Within PET-MAD-S 1.6+D3(BJ) (machine-learned potential), LaSc2F3At6 (space group Cm) is found to have a lowest zone-center optical phonon frequency (negative if imaginary) of 46.00 cm^-1.